First-principles data

Within vdW-DF3-opt1, GaRu5Hf4 in P4/mmm is found to have a heat of formation of -0.73 eV/atom.

Within MACE-MPA-0 (machine-learned potential), Y4Hf2As5P in Cm (-2.4% uniaxial strain along [010]) is found to have an energy difference ΔE with respect to the unstrained lattice of 5.374 meV per atom and an axial stress under uniaxial loading (tensile positive) of -3.198 GPa.

Within TASK, ordered In0.4Al0.6P0.2As0.8 in Imm2 (+3% biaxial strain in the (001) plane) is found to have a computed band-gap energy of 2.14 eV.

Within r²SCAN, PdPtSi2 in P21/m (-1% biaxial strain in the (100) plane) is found to have a maximum first-shell Pd–neighbour separation r_max of 2.898 Å and a lattice strain perpendicular to the (100) planes of 0.938 %.

Within LAK, TiCoNi2 in P4/mmm (on the lattice of TiNi2Pd) (remark: doubtful) is found to have a N(E) within ~0.2 eV of EF of 0.555 states/eV per atom, a mean carrier speed at the Fermi energy of 1.841 10⁵ m/s, a spin polarization near EF of -74.27 % and a largest local magnetic moment (spin contribution) of 1.564 μ_B.

C4H11NO2S in Pmn21 (+1.12% shear strain between [100] and [001]) was studied in CHGNet 0.3.0+D3(BJ) (machine-learned potential), where its energy difference ΔE with respect to the unstrained lattice equals 0.035 meV per atom and its shear stress τ equals 0.129 GPa.

IrLu5LaTe2 in Amm2 was studied in MS-PBEl (remark: doubtful: it includes the strain energy of another functional's geometry), where its heat of formation equals -0.77 eV/atom.

Sn2In2Ag3 in I4mm (+2% biaxial strain in the (001) plane, other dimensions held) was studied in PBEsol, where its N(E) within ~0.2 eV of EF equals 0.333 states/eV per atom, its energy difference ΔE with respect to the unstrained lattice equals 6.860 meV per atom and its average of the two in-plane principal stresses (tension taken as positive) equals 2.473 GPa.